formula, space group, case, functional, remark, formation energy [eV per atom], observed
Pd2Au3In, Fddd, -, MACE-MPA-0 (machine-learned potential), -, -0.24, -
chalcopyrite AgGaS2, No. 122, -, hybrid DFT (HSE06), -, -0.63, "formation enthalpy -302.8 kJ/mol (298 K, EMF)"
In2Ga2AlAs5, No. 119, -, DFT (PBEsol), -, -0.27, -
TiCu2, No. 194, -, hybrid DFT (HSE06), doubtful: it includes the strain energy of another functional's geometry, -0.04, -
Li2CaAg2P2, No. 166, -, SevenNet-l3i5 (machine-learned potential), -, -0.63, -
CrBO4, No. 82, -, r2SCAN+rVV10, doubtful: it includes the strain energy of another functional's geometry, -2.03, -
GaAlInN3, No. 9, -, MACE-MPA-0+D3(BJ) (machine-learned potential), -, -0.72, -
Sn2STe, No. 26, -, optB88-vdW, -, -0.46, -
Sr4Ni4Sn2Si3Ge3, No. 8, -, DFT (PBEsol), -, -0.54, -
Sc3Hf3MnSe2, P-62m, -, DFT (PBEsol), -, -0.74, -
BeSeO, No. 198, -, DFT (r2SCAN), -, -0.74, -
RbVBr3, No. 194, -, DFT (r2SCAN), -, -1.70, -
SrAs2SeS3, No. 1, -, hybrid DFT (HSE06), -, -0.72, -
MgHg2Zn3Te6, No. 8, -, DFT (PBEsol), -, -0.35, -
Ta2Se8ICl, No. 1, -, DFT (LDA), doubtful: it includes the strain energy of another functional's geometry, -0.56, -
wolframite-type MgWO4, No. 13, -, LAK, doubtful: it includes the strain energy of another functional's geometry, -2.74, "formation enthalpy -1535 kJ/mol (monoclinic, 298 K)"
Ti2VSe6, No. 12, "free-standing 2D crystal, 1 layer", HSE06+D3(BJ), doubtful: it includes the strain energy of another functional's geometry, -0.96, -
Ag2S, No. 19, -, DFT (PBEsol), -, -0.04, "Ag2S (acanthite, P21/c): formation enthalpy -32.6 kJ/mol (298.15 K)"
Fe4Ir4Mn4Al3Ga, No. 215, -, hybrid DFT (HSE06), doubtful, -0.44, -
CaMgGa2Al, No. 119, -, DFT (PBEsol), -, -0.37, -
Co6CuAg, No. 25, -, SevenNet-0 (machine-learned potential), -, 0.22, -
Ga4Al3In3P4Sb6, No. 8, -, DFT (r2SCAN), -, -0.30, -
CuSn4, No. 125, -, DFT (PBEsol), -, -0.03, -
AgHg3SbO6, R-3c, -, SCAN+rVV10, -, -0.76, -